| Crystal | Space group | Case | Method | Remark | Isotropic ⁶⁹Ga hyperfine coupling a [MHz] | Axial ⁶⁹Ga hyperfine coupling b (A∥ = a + 2b) [MHz] |
|---|---|---|---|---|---|---|
| wurtzite GaN | P63mc | As on N's site next to P on N's site, charge +1, spin 1/2, about C1 symmetry, nucleus: Ga with 3 N at 1.92 to 1.93 Å and 1 P at 2.28 Å, 5.04 Å from the atom with the most spin | PBEsol on HSE06 geometries | the isotropic part lacks core polarization | 90.0 | 20.6 |
| beta-Ga2O3 | - | Be_Ga-Cl_O, charge +1, spin 1/2, on the Ga site with 4 O at a mean 1.84 Å and the O site with 3 Ga at a mean 1.91 Å, about C1 symmetry, nucleus: Ga with 6 O at 1.91 to 2.10 Å, 2.1 Å from the atom with the most spin | HSE06 hybrid DFT | the isotropic part lacks core polarization | -33.0 | -0.40 |